We ran BEEF-vdW on a neutral iron self-interstitial in langasite Ba3Fe3Si2TaO14 (46-site supercell) (remark: not the ground state) and found that its net spin moment of the cell is 32 μB and its largest spin moment on one atom is 3.917 μB.
We ran r²SCAN+rVV10 on platinum incorporated on the indium sublattice in h-YInO3 (1-in-6 replacement) and found that its net spin moment of the cell is 1 μB and its largest spin moment on one atom is 0.388 μB.
When As substituting for Te (site 1 of 4) in InAl3Te4 (P63mc) (1 in 24) is calculated with r²SCAN+D4 (remark: doubtful: the moment doesn't fit the electron count, so bands are partly filled on this k-mesh), the net spin moment of the cell is 0.556 μB and the largest spin moment on one atom is 0.082 μB.
We ran DFT (LDA) on bismuth incorporated on the tellurium sublattice in K2Li2SeTe (P4mm) (1-in-4 replacement) (remark: doubtful) and found that its net spin moment of the cell is 0.316 μB and its largest spin moment on one atom is 0.072 μB.
When titanium incorporated on the indium sublattice in tetragonal AgInS2 (1-in-10 replacement) is calculated with MS2, the net spin moment of the cell is 1 μB and the largest spin moment on one atom is 0.874 μB.
When tantalum incorporated on the zirconium sublattice in ZrBr2I2 (P-1) (1-in-6 replacement) is calculated with MS-B86bl, the net spin moment of the cell is 0.998 μB and the largest spin moment on one atom is 0.705 μB.
We ran DFT (LDA) on bismuth incorporated on the tin sublattice in TlSnCl3 (P-1) (1-in-6 replacement) and found that its net spin moment of the cell is 0.999 μB and its largest spin moment on one atom is 0.363 μB.
When copper incorporated on the silicon sublattice in 3C-SiC (1-in-27 replacement) is calculated with r²SCAN+D3(BJ) (remark: doubtful), the net spin moment of the cell is 1.074 μB and the largest spin moment on one atom is 0.211 μB.
When Pb substituting for Al in chalcopyrite AgAlSe2 (I-42d) (1 in 10) is calculated with DFT-PBEsol, the net spin moment of the cell is 0.925 μB and the largest spin moment on one atom is 0.101 μB.
We ran TPSS on a neutral Mg-on-Mn antisite in MgMnC2O6 (R-3) (40-atom cell) and found that its net spin moment of the cell is 15 μB and its largest spin moment on one atom is 4.502 μB.
We ran DFT (LDA) on arsenic incorporated on the silicon sublattice in orthorhombic inverse perovskite Sr3SiO (1-in-8 replacement) (remark: doubtful) and found that its net spin moment of the cell is 0.017 μB and its largest spin moment on one atom is 0.001 μB.
When a neutral vacancy on the magnesium sublattice in Mg2Y3CrS8 (R-3m) (28-site supercell) is calculated with DFT-r2SCAN, the net spin moment of the cell is 4.003 μB and the largest spin moment on one atom is 2.952 μB.
We ran DD-RSH-CAM on chromium incorporated on the zinc sublattice in zinc-blende ZnS (F-43m) (1-in-16 replacement) and found that its net spin moment of the cell is 4 μB and its largest spin moment on one atom is 3.702 μB.
We ran DFT-PBEsol on iridium incorporated on the tellurium sublattice in paratellurite (TeO2) (6.25% Ir substitution) and found that its net spin moment of the cell is 1 μB and its largest spin moment on one atom is 0.468 μB.
When nitrogen incorporated on the oxygen sublattice (site 1 of 3) in AlHfNbO6 (P42nm) (8.33% N substitution) is calculated with DFT-r2SCAN, the net spin moment of the cell is 1 μB and the largest spin moment on one atom is 0.692 μB.
When cobalt incorporated on the platinum sublattice (next to 4 Cu and 8 Pt) in Pt6CuSb (P4/mmm) (1-in-24 replacement) is calculated with DFT-r2SCAN (remark: doubtful), the net spin moment of the cell is 3.384 μB.
We ran r²SCAN+D3(BJ)-ATM on Mo substituting for Nb (6-fold site) in CsSr2Nb3O10 (P4/mmm) (1 in 6) (remark: doubtful) and found that its net spin moment of the cell is 0.375 μB and its largest spin moment on one atom is 0.135 μB.
We ran HSE06+D3(BJ) on neutral nitrogen in an interstitial position in Ti3VTe8 (R-3m) (24-site supercell) and found that its net spin moment of the cell is 3.261 μB and its largest spin moment on one atom is 1.897 μB.
When a neutral Cu vacancy in CuInCl4 (I-4) (30-atom cell) is calculated with DFT-PBEsol, the net spin moment of the cell is 1 μB and the largest spin moment on one atom is 0.184 μB.
When a neutral vacancy on the gallium sublattice (site 1 of 2) in Ga2AlN3 (Cc) (36-site supercell) is calculated with AM05, the net spin moment of the cell is 2.998 μB and the largest spin moment on one atom is 0.457 μB.
We ran DSH on a neutral vacancy on the magnesium sublattice in MgCd2ZnTe4 (Pmm2) (32-site supercell) (remark: doubtful) and found that its net spin moment of the cell is 0.250 μB and its largest spin moment on one atom is 0.038 μB.
We ran r²SCAN+rVV10 on cobalt incorporated on the silver sublattice in β-AgAlO2 (1-in-8 replacement) (remark: doubtful: the moment doesn't fit the electron count, so bands are partly filled on this k-mesh) and found that its net spin moment of the cell is 2.963 μB and its largest spin moment on one atom is 2.557 μB.
When Ti substituting for Cu in wurtzite-stannite Cu2ZnGeS4 (Pmn21) (1 in 8) is calculated with r²SCAN+D3(BJ)-ATM (remark: doubtful: the cells may differ in a second way, such as a distortion that only some of them made, so their differences needn't come from the stated change), the net spin moment of the cell is 1 μB and the largest spin moment on one atom is 0.699 μB.
We ran DFT-PBEsol on tellurium incorporated on the chlorine sublattice (2-fold site) in Cd3AsCl2Br (Pm) (1-in-8 replacement) (remark: doubtful) and found that its net spin moment of the cell is 0.403 μB and its largest spin moment on one atom is 0.212 μB.